Simulation summary

We ran r2SCAN on HSE06 geometries on the vacancy–calcium complex (V_N–Ca_Al) in wurtzite AlN (charge -1, spin 1/2, about C1 symmetry, nucleus: Al with 4 N at 1.89 to 1.91 Å, 3.02 Å from the atom with the most spin) (remark: the isotropic part lacks core polarization) and found that its isotropic hyperfine parameter a for ²⁷Al is 14.7 MHz and its axial part b of the aluminum-27 hyperfine interaction (A∥ = A_iso + 2b) is 1.27 MHz.